DFT results

We ran ωB97X-D3(BJ) on an intermediate of the gas-phase ligand exchange Ti(N(CH3)2)4 + SiH2I2 → Ti(N(CH3)2)3I + SiH2IN(CH3)2 (on the singlet surface, new bonds made with the old ones still present) and found that its d(Ti–N) for the bond broken by the reaction is 2.14 Å, its Ti-N MBO (bond broken on reaction) is 0.49, its d(Si–I) for the bond broken by the reaction is 2.50 Å, its Si-I MBO (bond broken on reaction) is 0.91, its distance between the Ti and I atoms that become bonded in the reaction is 3.01 Å and its Mayer bond order of the new Ti–I bond made by the reaction is 0.40.

When the gas-phase reaction of Ti(CH3)Cl3 with (CH3)2NNH2 to form Ti(CH3N(CH3)NH)(CH3)Cl2 by proton transfer and HCl elimination is calculated with ωB97X-D3(BJ), the Ti–N internuclear separation for the new bond in the first-listed product is 1.85 Å, the Mayer bond order between the newly bonded Ti and N atoms in the first product is 1.34, the q_Hirshfeld(Ti) in product 1 is 0.43 e, the H-Cl bond length in the second product (bond formed by the reaction) is 1.28 Å and the Mayer's bond order for the new hydrogen-chlorine bond in the second-listed product is 0.99.

We ran ωB97X-D3(BJ) on the gas-phase protolysis Ti(CH3)2Cp2 + N2H4 → Ti(NH2NH)(CH3)Cp2 + CH4 and found that its Ti–N internuclear separation for the new bond in the first-listed product is 1.93 Å, its Mayer bond order between the newly bonded Ti and N atoms in the first product is 1.16, its q_Hirshfeld(Ti) in product 1 is 0.34 e, its H-C bond length in the second product (bond formed by the reaction) is 1.10 Å and its Mayer's bond order for the new hydrogen-carbon bond in the second-listed product is 1.00.